Simulation summary

At the r2SCAN level, Ac2CuO4 in I4/mmm shows a formation energy of -2.8 eV per atom. At the r2SCAN+rVV10 level, Bi4As8O17 in Pc shows a formation energy of -1.3 eV per atom. According to r2SCAN, LiZr2N3 in P-3m1 has a formation energy of -1.7 eV per atom. According to r2SCAN+rVV10, BeGa2O4 in R-3 has a formation energy of -2.4 eV per atom. At the r2SCAN+rVV10 level, mercury(II) fluoride (HgF2) in P63mc shows a formation energy of -1.6 eV per atom. Measurements on HgF2 (Fm-3m) find a formation enthalpy of -405 kJ/mol (298 K). According to r2SCAN, SiOS in C2 has a formation energy of -1.8 eV per atom. At the HSE06 level, CsSr3Cu11AuO16 in C2/m shows a formation energy of -1.1 eV per atom. At the r2SCAN level, Sn2Ge5Si in C2/m shows a formation energy of 0.0 eV per atom. According to r2SCAN, ZnIn2SnP4 in I-42m has a formation energy of -0.3 eV per atom. According to r2SCAN+rVV10, molybdenum oxide tetrafluoride (MoOF4) in P21/c has a formation energy of -2.6 eV per atom. In experiments on MoOF4 (P21/c), the formation enthalpy is -1377 kJ/mol. According to r2SCAN+U+rVV10, PdV2O6 in Pbam (spin-unpolarized) has a formation energy of -1.8 eV per atom. According to r2SCAN, hR24-tungsten triboride has a formation energy of -0.3 eV per atom. According to HSE06+D3, K7AsS2 in Ibam has a formation energy of -0.9 eV per atom. At the r2SCAN level, Li2Pd2Be in Immm shows a formation energy of -0.4 eV per atom. At the r2SCAN+rVV10 level, Tb6NiBr10 in P-1 shows a formation energy of -1.8 eV per atom. At the PBEsol level, CGGG (Ca3Ga2Ge3O12) in Ia-3d shows a formation energy of -2.3 eV per atom. According to r2SCAN, Na2LiTi3As3 in P63/mcm has a formation energy of -0.5 eV per atom. At the r2SCAN+rVV10 level, Li3Zn2SbO6 in C2/m shows a formation energy of -1.9 eV per atom. According to r2SCAN, Dy3Ni7B2 in P63/mmc has a formation energy of -0.5 eV per atom. According to r2SCAN, Co2ZnAl in Fm-3m has a formation energy of -0.2 eV per atom. At the r2SCAN level, CrB-type ThRh shows a formation energy of -1.0 eV per atom. In the lab, it shows a formation enthalpy of -232.6 kJ/mol, or -1.205 eV/atom (orthorhombic, 298 K). According to HSE06, InAlP2 in P-4m2 has a formation energy of -0.5 eV per atom. At the r2SCAN+U+rVV10 level, MnH4P2O6 in C2/c shows a formation energy of -1.7 eV per atom. According to r2SCAN+rVV10, Na3VSe4 in I-42d has a formation energy of -1.1 eV per atom.